First-principles data

HSE06 gives K2TlNpBr6 (space group P21/c, No. 14) a calculated Eg^dir of 3.72 eV.